First-principles data

With DFT-r2SCAN, we obtain for Sb (space group I4/mmm, No. 139) (remark: doubtful: the k-mesh, or the interpolation on it, may be too coarse) a mean distance to the nearest neighbour of 3.118 Å, a lattice constant a of 3.118 Å and a lattice constant c of 5.748 Å. With DFT-r2SCAN, we obtain for LaAuSi (space group Pmmm, No. 47) (lattice fixed to that of LaZnSi) a mean distance to the nearest neighbour of 2.653 Å and a mean distance from the Au site to its 3 nearest neighbours of 2.480 Å. With DFT-r2SCAN, we obtain for Cr2MoVN4 (space group P3m1, No. 156) (+2.4% biaxial strain parallel to (0001), zero out-of-plane strain) a mean distance to the nearest neighbour of 2.085 Å, a shortest distance from N to its first shell of neighbours of 2.054 Å and a longest distance from N to its first shell of neighbours of 2.148 Å. Calculations on BaAgAl2Si (space group Imm2, No. 44) (lattice fixed to that of BaMgAl2Si) with DFT-r2SCAN yield a mean distance to the nearest neighbour of 2.842 Å and a mean distance from the Ag site to its 4 nearest neighbours of 2.735 Å. Calculations on Zn2ScNO2 (space group Cmc21) (on the lattice of Zn2GaNO2) with DFT-HSE06 yield a mean distance to the nearest neighbour of 1.940 Å and a mean distance from the Sc site to its 4 nearest neighbours of 2.007 Å. Calculations on Y4Se3SCl4 (space group Fmm2, No. 42) (+2.25% shear, axes [100] and [001]) with r2SCAN+D3(BJ) yield a mean distance to the nearest neighbour of 2.703 Å, a shortest distance from Y to its first shell of neighbours of 2.651 Å and a longest distance from Y to its first shell of neighbours of 2.868 Å. Calculations on LuScTa2O8 (space group C2, No. 5) (lattice fixed to that of YLuTa2O8) with DFT-r2SCAN yield a mean distance to the nearest neighbour of 1.962 Å and a mean distance from the Sc site to its 8 nearest neighbours of 2.315 Å. With DFT-PBEsol, we obtain for LaAl2Si2 (space group P-3m1, No. 164) (lattice fixed to that of MgAl2Si2) a mean distance to the nearest neighbour of 2.530 Å and a mean distance from the La site to its 6 nearest neighbours of 2.923 Å.